Formula & Space group & Case & Method & Conduction band minimum below the vacuum level [eV] \\
\hline
Pb2Sn2SeTe3 & R-3m & (10-10) surface, 5.1 Å film & HSE12 & 3.93 \\